r2SCAN meta-GGA gives orthorhombic VRaN2 [Cmce] a ΔH_f of -1.19 eV atom⁻¹. r²SCAN+rVV10 predicts that orthorhombic ZrInCuTe3 [Pnma] has a ΔH_f of -0.61 eV atom⁻¹. r²SCAN+U predicts that YbPuO4 [R-3m] has a ΔH_f of -3.35 eV atom⁻¹. r2SCAN meta-GGA predicts that tetragonal Ni2CaSi2 [P4/nmm] has a ΔH_f of -0.63 eV atom⁻¹. r2SCAN meta-GGA gives tetragonal ScYCa2 [P4mm] a ΔH_f of 0.10 eV atom⁻¹. r2SCAN meta-GGA predicts that monoclinic Sc4CN [P2/m] has a ΔH_f of -0.99 eV atom⁻¹. r2SCAN meta-GGA predicts that tetragonal Al2CuS4 [P-42m] has a ΔH_f of -0.93 eV atom⁻¹. r2SCAN meta-GGA gives orthorhombic Bi3LaO4Cl4 [Amm2] a ΔH_f of -1.95 eV atom⁻¹. r²SCAN+rVV10 gives triclinic NbBr5 [P-1] a ΔH_f of -1.01 eV atom⁻¹. Experiment gives NbBr5 (phase not stated) a formation enthalpy of -131.53 kcal/mol, or -0.95062 eV/atom (298 K). r2SCAN meta-GGA predicts that ZrAg2Zn [F-43m] has a ΔH_f of -0.09 eV atom⁻¹. r2SCAN meta-GGA predicts that hexagonal Mg6YLa [P-6m2] has a ΔH_f of -0.09 eV atom⁻¹. r²SCAN+rVV10 gives tetragonal PbKRbBr4 [I4mm] a ΔH_f of -1.51 eV atom⁻¹. r2SCAN meta-GGA gives tetragonal SnAl4Zn3Ca2 [P-4m2] a ΔH_f of -0.28 eV atom⁻¹. r2SCAN meta-GGA predicts that orthorhombic Al3CuRh2Zr2Hf [Amm2] has a ΔH_f of -0.77 eV atom⁻¹. r²SCAN+rVV10 predicts that trigonal HoPbCsCl6 [P312] has a ΔH_f of -2.20 eV atom⁻¹. r²SCAN+rVV10 predicts that FrCeS2 [P63/mmc] has a ΔH_f of -2.09 eV atom⁻¹. r²SCAN+U predicts that CaFeV(P2O7)2 [P1] has a ΔH_f of -2.56 eV atom⁻¹. r²SCAN+rVV10 gives monoclinic Ni2SrBa3 [C2/m] a ΔH_f of 0.03 eV atom⁻¹. r2SCAN meta-GGA gives ScRu2Al2 [P4/mbm] a ΔH_f of -0.65 eV atom⁻¹. r²SCAN+U predicts that monoclinic Fe5Co3Ca2Sr6O24 [P2] has a ΔH_f of -2.10 eV atom⁻¹. r2SCAN meta-GGA predicts that monoclinic PdCuSe4 [C2/m] has a ΔH_f of -0.16 eV atom⁻¹. r²SCAN+rVV10 predicts that NaSrHoBr6 [P-31c] has a ΔH_f of -2.13 eV atom⁻¹. r2SCAN meta-GGA gives monoclinic BiPd8P2 [C2/m] a ΔH_f of -0.43 eV atom⁻¹. r2SCAN meta-GGA predicts that Y4ZnIn3 [P4/mmm] has a ΔH_f of -0.56 eV atom⁻¹. r²SCAN+rVV10 predicts that orthorhombic CuAgCs2Br4 [Fddd] has a ΔH_f of -1.20 eV atom⁻¹. r2SCAN meta-GGA predicts that La2Zn3Ge [Fmmm] has a ΔH_f of -0.58 eV atom⁻¹. r²SCAN+rVV10 gives monoclinic ZnN2H6Cl [C2/c] a ΔH_f of -0.50 eV atom⁻¹. r2SCAN meta-GGA predicts that hexagonal Al5Ir2 [P63/mmc] has a ΔH_f of -0.81 eV atom⁻¹. r2SCAN meta-GGA gives TiV2Ir [F-43m] a ΔH_f of -0.57 eV atom⁻¹. r²SCAN+rVV10 gives C8H16F4O2Te [P-1] a ΔH_f of -0.59 eV atom⁻¹. r2SCAN meta-GGA predicts that monoclinic Ag3PdCa [P21/m] has a ΔH_f of -0.25 eV atom⁻¹. r²SCAN+U+rVV10 gives triclinic SnCu2TlCl8 [P-1] a ΔH_f of -0.96 eV atom⁻¹.